Computed values

compound & system & theory & remark & result \\
\hline
Al(EtCp)Cl2 adsorbed on Al/Ru-terminated RuAl(110) & - & detailed balance with unit sticking on rev-vdW-DF2 & this method missed its lab check on binding energies; an adsorbate's ring lies on the surface, and has nearly left its metal & log10 of the desorption rate constant in s⁻¹ (200 °C) -17.5; log10 of the desorption rate constant in s⁻¹ (300 °C) -11.0; log10 of the desorption rate constant in s⁻¹ (400 °C) -6.6 \\
cyclo[C(CH$_{3}$)(SiCl$_{3}$)CHCHCHCH] on the Sc/Si-terminated ScSi(010) surface (c < a < b setting) & - & detailed balance with unit sticking on rev-vdW-DF2 & this method missed its lab check on binding energies; some starts fell apart, so it may be short-lived & log10 of the desorption rate constant in s⁻¹ (200 °C) 2.8; log10 of the desorption rate constant in s⁻¹ (300 °C) 5.6; log10 of the desorption rate constant in s⁻¹ (400 °C) 7.4 \\
IrF$_{4}$/Ir(100) & - & detailed balance with unit sticking on RPBE//rev-vdW-DF2 & the same calculation in rev-vdW-DF2 missed its lab check on binding energies & log10 of the desorption rate constant in s⁻¹ (200 °C) 1.1; log10 of the desorption rate constant in s⁻¹ (300 °C) 3.9; log10 of the desorption rate constant in s⁻¹ (400 °C) 5.8 \\
adsorbed NiI$_{2}$ on Al-terminated NiAl(100) & - & detailed balance with unit sticking on RPBE//rev-vdW-DF2 & the same calculation in rev-vdW-DF2 missed its lab check on binding energies & log10 of the desorption rate constant in s⁻¹ (200 °C) -27.5; log10 of the desorption rate constant in s⁻¹ (300 °C) -19.7; log10 of the desorption rate constant in s⁻¹ (400 °C) -14.2 \\
adsorbed H$_{2}$O on θ-CuAl$_{2}$(101) with mixed Al/Cu termination & - & detailed balance with unit sticking on r2SCAN+rVV10//rev-vdW-DF2 & the same calculation in rev-vdW-DF2 missed its lab check on binding energies & log10 of the desorption rate constant in s⁻¹ (200 °C) 9.0; log10 of the desorption rate constant in s⁻¹ (300 °C) 10.0; log10 of the desorption rate constant in s⁻¹ (400 °C) 10.8 \\
SiCl$_{3}$CH$_{3}$ adsorbate on the Si/Ti-terminated Ti$_{5}$Si$_{3}$(0001) facet & - & detailed balance with unit sticking on r2SCAN+rVV10//rev-vdW-DF2 & the same calculation in rev-vdW-DF2 missed its lab check on binding energies; run without spin, with rev-vdW-DF2's change with spin added; the program warned about an electronic state & log10 of the desorption rate constant in s⁻¹ (200 °C) 5.8; log10 of the desorption rate constant in s⁻¹ (300 °C) 7.7; log10 of the desorption rate constant in s⁻¹ (400 °C) 8.9 \\
adsorbed AlI on Al-terminated Ni$_{2}$Al$_{3}$(10-11) & - & detailed balance with unit sticking on r2SCAN+rVV10//rev-vdW-DF2 & the same calculation in rev-vdW-DF2 missed its lab check on binding energies & log10 of the desorption rate constant in s⁻¹ (200 °C) -11.9; log10 of the desorption rate constant in s⁻¹ (300 °C) -7.1; log10 of the desorption rate constant in s⁻¹ (400 °C) -3.7 \\
Al(N(CH$_{3}$)$_{2}$)2(Me-amd)(ads) on IrAl(110) (Al/Ir termination) & Me-amd: N,N'-dimethylacetamidinate & detailed balance with unit sticking on rev-vdW-DF2 & this method missed its lab check on binding energies & log10 of the desorption rate constant in s⁻¹ (300 °C) -0.8; log10 of the desorption rate constant in s⁻¹ (400 °C) 2.7 \\
ZrCp2Cl2 adsorbed on Al-terminated D023-ZrAl3(110) & - & detailed balance with unit sticking on optB88-vdW//rev-vdW-DF2 & the same calculation in rev-vdW-DF2 missed its lab check on binding energies & log10 of the desorption rate constant in s⁻¹ (200 °C) 6.3; log10 of the desorption rate constant in s⁻¹ (300 °C) 8.2; log10 of the desorption rate constant in s⁻¹ (400 °C) 9.5 \\
adsorbed cyclo[CH(SiCl$_{3}$)CHCHCHCH] on the Si-terminated Mo$_{5}$Si$_{3}$(110) surface & - & detailed balance with unit sticking on optB88-vdW//rev-vdW-DF2 & the same calculation in rev-vdW-DF2 missed its lab check on binding energies & log10 of the desorption rate constant in s⁻¹ (200 °C) 2.1; log10 of the desorption rate constant in s⁻¹ (300 °C) 5.1; log10 of the desorption rate constant in s⁻¹ (400 °C) 7.2 \\
cyclo-C(CH$_{3}$)CH$_{2}$CH$_{2}$CH$_{2}$CH/HfN(100) (Hf/N termination) & - & detailed balance with unit sticking on optB88-vdW//rev-vdW-DF2 & the same calculation in rev-vdW-DF2 missed its lab check on binding energies & log10 of the desorption rate constant in s⁻¹ (200 °C) 4.5; log10 of the desorption rate constant in s⁻¹ (300 °C) 6.8; log10 of the desorption rate constant in s⁻¹ (400 °C) 8.5 \\
CH$_{3}$NH$_{2}$ on the (001) face of Al/Cu-terminated η2-CuAl in the b < c < a setting & - & detailed balance with unit sticking on rev-vdW-DF2 & this method missed its lab check on binding energies & log10 of the desorption rate constant in s⁻¹ (200 °C) 3.1; log10 of the desorption rate constant in s⁻¹ (300 °C) 5.4; log10 of the desorption rate constant in s⁻¹ (400 °C) 7.0 \\
Hacac adsorbed on Ni/Si-terminated NiSi(010) (axes b < a < c) & Hacac: acetylacetone (enol) & detailed balance with unit sticking on r2SCAN+rVV10//rev-vdW-DF2 & the same calculation in rev-vdW-DF2 missed its lab check on binding energies & log10 of the desorption rate constant in s⁻¹ (200 °C) -9.4; log10 of the desorption rate constant in s⁻¹ (300 °C) -4.3; log10 of the desorption rate constant in s⁻¹ (400 °C) -0.7 \\
SiF$_{2}$ adsorbed on a Si-terminated ZrSi$_{2}$(021) slab (axes c < a < b) & - & detailed balance with unit sticking on optB88-vdW//rev-vdW-DF2 & the same calculation in rev-vdW-DF2 missed its lab check on binding energies & log10 of the desorption rate constant in s⁻¹ (200 °C) -3.9; log10 of the desorption rate constant in s⁻¹ (300 °C) -0.3; log10 of the desorption rate constant in s⁻¹ (400 °C) 2.1 \\
CH3CCH adsorbed on Rh(100) & - & detailed balance with unit sticking on r2SCAN+rVV10//rev-vdW-DF2 & the same calculation in rev-vdW-DF2 missed its lab check on binding energies & log10 of the desorption rate constant in s⁻¹ (200 °C) -20.8; log10 of the desorption rate constant in s⁻¹ (300 °C) -14.1; log10 of the desorption rate constant in s⁻¹ (400 °C) -9.5 \\